r2SCAN gives Ag at a Cu site of the [001] Σ5 (310) symmetric tilt grain boundary in θ-CuAl2 (solute replacing Cu at the GB plane, 0.91 nm² of boundary per solute atom) (remark: not checked against measurements) a ΔE_seg from a substitutional site in bulk CuAl2 (negative = attractive) of -0.09 eV.